Simulation summary

With PBE+D3(BJ), we obtain for a sheet of Sb2STe2 (R3m) (2 layers) a mean NN distance of 2.899 Å, a z_max − z_min of the atomic positions of 16.84 Å and an average layer spacing d_avg of 9.699 Å. With HSE03, we obtain for the monoclinic Te2Se (100) surface (C2) (film thickness 7.2 Å) an EA of 3.94 eV.